According to r2SCAN meta-GGA, Al3Sc (Pm-3m) (L12 structure, under a constant hydrostatic pressure of 8 GPa, in tension along [100], other stresses relaxed, stress and strain counted from the hydrostatic state) (remark: past the first instability in r2SCAN) has a true axial stress σt under 17.5% tensile strain of 22.5 GPa, a true axial stress σt under 20% tensile strain of 23.9 GPa, a true axial stress σt under 22.5% tensile strain of 25.1 GPa, a true axial stress σt under 25% tensile strain of 26.0 GPa, a true axial stress σt under 27.5% tensile strain of 26.6 GPa and a true axial stress σt under 30% tensile strain of 26.9 GPa.
At the r²SCAN+rVV10 level, Hf(NMe2)4 adsorbed on fluorinated MgO(111), with 13.1 bridging F per nm² (non-dissociative adsorption, θ = 1.09 nm⁻²) (remark: not checked against measurements; a dense layer's value rather than a lone molecule's) shows an adsorption energy (negative if bound) of -0.63 eV.